gaseous Mo(PH3), name: (phosphine)molybdenum / r2SCAN-D4//ωB97X-D3(BJ) (remark: not checked against measurements; the ion is at best metastable) / anion vertical detachment energy 0.23 eV
gaseous BCl3(OMe2), name: trichloro(dimethyl ether)boron / PBE0-D3(BJ)//ωB97X-D3(BJ) (remark: not checked against measurements; not a one-electron transition, so may not be a spectrum's first strong band) / anion vertical detachment energy (the anion is in loosely held pieces) 5.13 eV
gaseous NiBr, name: nickel monobromide / r2SCAN-D4//ωB97X-D3(BJ) (remark: not checked against measurements; the double hybrid and the other functionals disagree; a ground state's spin is unsure; an electronic state is unsure; not a one-electron transition, so may not be a spectrum's first strong band) / anion vertical detachment energy 1.84 eV
gaseous CoCp(NH3), name: ammine(cyclopentadienyl)cobalt / PBE0-D3(BJ)//ωB97X-D3(BJ) (remark: not checked against measurements; a structure keeps a stray imaginary mode; the ion is at best metastable) / anion vertical detachment energy (the anion is in loosely held pieces) 1.22 eV
gaseous Ir(NH3), name: ammineiridium / B2GP-PLYP-D3(BJ)//ωB97X-D3(BJ) (remark: not checked against measurements) / anion vertical detachment energy (the anion is in loosely held pieces) 1.76 eV
gaseous HfF4(PMe3), name: tetrafluoro(trimethylphosphine)hafnium / B2GP-PLYP-D3(BJ)//ωB97X-D3(BJ) (remark: not checked against measurements; the ion is at best metastable) / anion vertical detachment energy 0.72 eV
gaseous CoCl3, name: cobalt trichloride / PBE0-D3(BJ)//ωB97X-D3(BJ) (remark: not checked against measurements; not a one-electron transition, so may not be a spectrum's first strong band) / anion vertical detachment energy 4.70 eV
gaseous BrF3, name: bromine trifluoride / ωB97M-V//ωB97X-D3(BJ) (remark: not checked against measurements; spin-contaminated) / anion vertical detachment energy 5.03 eV
gaseous RhF, name: rhodium monofluoride / ωB97M-V//ωB97X-D3(BJ) (remark: not checked against measurements; a ground state's spin is unsure; not a one-electron transition, so may not be a spectrum's first strong band) / anion vertical detachment energy 1.22 eV
gaseous Bi(NMe2), name: (dimethylamido)bismuth / B2GP-PLYP-D3(BJ)//ωB97X-D3(BJ) (remark: not checked against measurements) / anion vertical detachment energy 1.01 eV
gaseous RuI4, name: ruthenium tetraiodide / B2GP-PLYP-D3(BJ)//ωB97X-D3(BJ) (remark: not checked against measurements; a ground state's spin is unsure; probably a little low, as the bonds to iodine come out too short) / anion vertical detachment energy 4.01 eV
gaseous Se(OH)(OiPr), name: hydroxo(isopropoxo)selenium / ωB97M-V//ωB97X-D3(BJ) (remark: not checked against measurements; spin-contaminated) / anion vertical detachment energy 2.81 eV
gaseous ReOF2, name: difluorooxorhenium / CCSD(T)//ωB97X-D3(BJ) (remark: not checked against measurements; a ground state's spin is unsure; spin-contaminated) / anion vertical detachment energy 2.56 eV
gaseous Ta(NEt2)3, name: tris(diethylamido)tantalum / ωB97M-V//ωB97X-D3(BJ) (remark: not checked against measurements; spin-contaminated; more diffuse functions might bind the anion more; the ion is at best metastable) / anion vertical detachment energy 0.09 eV
gaseous Cu(dmap)2, name: bis(1-dimethylamino-2-propoxo)copper / PBE0-D3(BJ)//ωB97X-D3(BJ) (remark: not checked against measurements; the double hybrid and the other functionals disagree) / anion vertical detachment energy (the anion is rearranged) 2.51 eV
gaseous MnH, name: manganese monohydride / CCSD(T)//ωB97X-D3(BJ) (remark: not checked against measurements) / anion vertical detachment energy 0.81 eV